[RPBE//rev-vdW-DF2] CH₃NCH₂/Mo(111) adsorption system (remark: the same calculation in rev-vdW-DF2 missed its lab check on binding energies): ΔG of adsorption at 200 °C and a pressure of 10 Pa, harmonic adsorbate model = -0.01 eV, ΔG of adsorption at 300 °C and a pressure of 10 Pa, harmonic adsorbate model = 0.26 eV, ΔG of adsorption at 400 °C and a pressure of 10 Pa, harmonic adsorbate model = 0.52 eV
[optB88-vdW//rev-vdW-DF2] CH₂CHCHCH₂/Ru(101̄5) adsorption system (remark: the same calculation in rev-vdW-DF2 missed its lab check on binding energies): ΔG of adsorption at 200 °C and a pressure of 10 Pa, harmonic adsorbate model = -1.73 eV, ΔG of adsorption at 300 °C and a pressure of 10 Pa, harmonic adsorbate model = -1.45 eV, ΔG of adsorption at 400 °C and a pressure of 10 Pa, harmonic adsorbate model = -1.18 eV